First-principles data

Within B2GP-PLYP-D3(BJ)//ωB97X-D3(BJ), the gas-phase dissociative electron attachment e⁻ + Sn(SiH3)4 → Sn(SiH3)3⁻ + SiH3 (remark: not checked against measurements) is found to have a reaction threshold energy from thermochemistry at 0 K of 0.21 eV.